DFT results

Ga$_{5}$N$_{2}$P$_{2}$As (Imm2), +2% uniaxial strain parallel to [010]
functional: MACE-MPA-0 (machine-learned potential)
atomic volume: 17 A^3/atom

Ga7AlAs2Sb6 (Pm)
functional: mTASK
theoretical minimum direct energy gap: 0.418 eV